Computed values

| formula | space group | system | method | mean radial displacement of the defect's first coordination shell (positive outward) [Å] | largest displacement of a host atom [Å] |
|---|---|---|---|---|---|
| 1T-PtTe$_{2}$ | - | neutral Te-on-Pt antisite defect (Te$_{Pt}$), supercell of 27 atoms | GGA-PBEsol | 0.247 | 0.247 |
| AlLaBaO$_{4}$ | I4mm, tetragonal | neutral vacancy on the Al sublattice (V$_{Al}$), supercell of 35 atoms | GGA-PBEsol | 0.200 | 0.432 |
| B1 InN | - | neutral vacancy on the N sublattice (V$_{N}$), supercell of 32 atoms | GGA-PBE | 0.023 | 0.023 |
| TiZrN$_{2}$ | R-3m, rhombohedral | neutral vacancy on the Ti sublattice (V$_{Ti}$), supercell of 28 atoms | GGA-PBE | 0.111 | 0.121 |
| Al6As4SbP | C222 | neutral Al vacancy (next to 4 As), 24-atom cell | r²SCAN | 0.033 | 0.119 |
| pyrite-type PtSb$_{2}$ | Pa-3, cubic | neutral vacancy on the Pt sublattice (V$_{Pt}$), supercell of 24 atoms | r²SCAN | -0.087 | 0.117 |
| BiRb$_{3}$ | P6$_{3}$/mmc, hexagonal | neutral vacancy on the Rb sublattice (V$_{Rb}$) (11-fold site), supercell of 24 atoms | GGA-PBE | -0.151 | 0.495 |
| BiNbLi$_{2}$O$_{6}$ | R3, rhombohedral | neutral Li-on-Nb antisite defect (Li$_{Nb}$), supercell of 40 atoms | GGA-PBEsol | -0.028 | 0.512 |
| AlIn$_{2}$As$_{3}$ | P3m1, trigonal | neutral As-on-In antisite defect (As$_{In}$) (site 2 of 2), supercell of 24 atoms | r²SCAN | 0.003 | 0.066 |
| PdSe$_{2}$ | Pa-3, cubic | neutral Se-on-Pd antisite defect (Se$_{Pd}$), supercell of 24 atoms | GGA-PBE | 0.146 | 0.147 |
| CdZnC$_{2}$O$_{6}$ | R-3, rhombohedral | neutral vacancy on the O sublattice (V$_{O}$), supercell of 40 atoms | r²SCAN | -0.111 | 0.533 |
| In2AlP2Sb | I4mm | neutral Sb-on-P antisite (next to 5 In), 30-atom cell | GGA-PBE | 0.361 | 1.765 |